Simulation summary

| formula | space group | system | measured | method | calculated energy band gap [eV] |
|---|---|---|---|---|---|
| magnesium oxide (MgO) | - | - | band gap 7.8 eV (magnesia) | GW (G₀W₀@PBE) | 7.2 |
| ScInAlN3 | #156 | +3% uniaxial strain along [0001] | - | HSE03 | 2.4 |
| cooperite (platinum(II) sulfide) | - | -3% biaxial strain in the (001) plane, other dimensions held | PtS (tetragonal, B17, P42/mmc): band gap 0.64 eV (polycrystal, thermal gap, p-type) | mBJ | 1.0 |
| indium nitride (InN) | - | - | band gap 0.7 eV (300 K, direct) | hybrid DFT (HSE06) | 0.7 |
| CdBeSeTe | P3m1 | - | - | HSEsol | 1.1 |
| zinc oxide (ZnO) | #216 | +3% biaxial strain in the (111) plane, other dimensions held | unstrained ZnO (zinc blende, F-43m): band gap 3.27 eV | HSE06@PBE | 2.3 |
| W2Ag | #164 | - | - | DFT (LDA) | 0.0 |
| α-potassium bifluoride | - | - | - | DFT (r2SCAN) | 8.0 |